Within r2SCAN meta-GGA, monoclinic KLa2TaO6 (C2/m, No. 12) (at 600 K) is found to have a frequency at 50% cumulative lattice thermal conductivity of 50 cm-1 and a frequency at 90% cumulative lattice thermal conductivity of 185 cm-1. Within r2SCAN+U, h-YMnO3 (P63cm, No. 185) (at 300 K) is found to have a frequency at 50% cumulative lattice thermal conductivity of 66 cm-1 and a frequency at 90% cumulative lattice thermal conductivity of 133 cm-1. Within r2SCAN+rVV10, defect chalcopyrite HgAl2Te4 (at 600 K) is found to have a frequency at 50% cumulative lattice thermal conductivity of 21 cm-1 and a frequency at 90% cumulative lattice thermal conductivity of 67 cm-1. tetragonal Sr3SiO5 (P4/ncc, No. 130) (at 300 K) was studied in r2SCAN meta-GGA, where its frequency at 50% cumulative lattice thermal conductivity equals 56 cm-1 and its frequency at 90% cumulative lattice thermal conductivity equals 307 cm-1. Within r2SCAN+rVV10, monoclinic Ga2TeSeS (Cc, No. 9) (at 600 K) is found to have a frequency at 50% cumulative lattice thermal conductivity of 35 cm-1 and a frequency at 90% cumulative lattice thermal conductivity of 69 cm-1.